Simulation summary

PBE+SOC run on β-Sn (I41/amd), (100) surface, 11.6 Å film finished: work function φ = 3.93 eV [observed: work function = 4.4 eV ((100) face)]
DFT-PBEsol run on MoSSe, Bi substituting for Mo (next to 4 S and 2 Se) in a sheet, 12.5% Bi finished: work function φ = 5.31 eV
PBE+D3(BJ) run on PtSTe (P63mc), sheet, 2 layers (remark: doubtful) finished: work function φ = 4.22 eV
DFT-PBEsol run on YInN2 (P4/nmm, No. 129), (100) surface, thickness t = 5.2 Å finished: work function φ = 3.66 eV